{"formula": "diamond-cubic Ge", "sg": "Fd-3m", "case": "vacancy of Ge, at the measured lattice, charge -1, spin 1/2, about Cs symmetry, nucleus: Ge with 4 Ge at 2.46 to 2.53 Å, 5.75 Å from the atom with the most spin", "xc": "PBEsol on HSE06 geometries", "remark": "probably depends on the cell's size; sensitive to the k-mesh", "local spin population from Voronoi analysis [electrons]": 0.023}
{"formula": "diamond cubic Si", "sg": "Fd-3m", "case": "Sn on Si's site next to interstitial N, charge 0, spin 1/2, about Cs symmetry, nucleus: Si with 4 Si at 2.33 to 2.36 Å, 3.75 Å from the atom with the most spin, mean of 2 alike", "xc": "DD-PBE0 on HSE06 geometries", "remark": "sensitive to the k-mesh", "local spin population from Voronoi analysis [electrons]": 0.029}
{"formula": "β-silicon nitride", "sg": "P6₃/m", "case": "As_{Si} center, charge -2, spin 1/2, about C1 symmetry, nucleus: Si with 4 N at 1.70 to 1.75 Å, 2.7 Å from the atom with the most spin", "xc": "HSE", "remark": "this charge is never the stable one", "local spin population from Voronoi analysis [electrons]": 0.033, "spin-up minus spin-down s occupation in the atom's PAW sphere [electrons]": 0.001, "local p-channel spin population (PAW-sphere projection) [electrons]": 0.002, "N_d↑ − N_d↓ in the atom's PAW sphere [electrons]": 0.008}
{"formula": "zincblende GeSi", "case": "(C_{Si} + Hᵢ) complex, an ordered alloy, charge 0, spin 1/2, about C3v symmetry, nucleus: Si with 4 Ge at 2.35 to 2.40 Å, 2.35 Å from the atom with the most spin, mean of 3 alike", "xc": "PBEsol on HSE06 geometries", "local spin population from Voronoi analysis [electrons]": 0.024}
{"formula": "4H-silicon carbide", "case": "(B_{C} + O_{C}) complex, 4H polytype, charge 0, spin 1/2, on the hexagonal site of C and the quasi-cubic site of C, about Cs symmetry, nucleus: Si with 4 C at 1.86 to 1.89 Å, 2.9 Å from the atom with the most spin, mean of 2 alike", "xc": "PBEsol on HSE06 geometries", "local spin population from Voronoi analysis [electrons]": 0.026}
{"formula": "monoclinic hafnium oxide", "sg": "P2₁/c", "case": "(La_{Hf} + Hᵢ) complex, charge +1, spin 1/2, about C1 symmetry, nucleus: Hf with 7 O at 2.00 to 2.32 Å, 2.1 Å from the atom with the most spin", "xc": "DD-PBE0 on HSE06 geometries", "local spin population from Voronoi analysis [electrons]": -0.013}
{"formula": "HZO (HfZrO₄)", "sg": "Pc", "case": "Ti_{Hf} center, polar orthorhombic phase, Hf and Zr in alternate (001) planes, charge +1, spin 1/2, about C1 symmetry, nucleus: Hf with 7 O at 2.09 to 2.24 Å, 2.13 Å from the atom with the most spin", "xc": "r2SCAN on HSE06 geometries", "remark": "a lower, rearranged state exists", "local spin population from Voronoi analysis [electrons]": -0.009}
{"formula": "IGZO (InGaZnO₄)", "sg": "P2/m", "case": "(Al_{Ga} + Fᵢ) complex, Ga and Zn ordered in rows, charge 0, spin 1/2, about C1 symmetry, nucleus: F with 1 Al at 1.78 Å and 2 Zn at 1.97 to 2.13 Å, part of the defect, 2.18 Å from the atom with the most spin", "xc": "r2SCAN on HSE06 geometries", "local spin population from Voronoi analysis [electrons]": 0.046}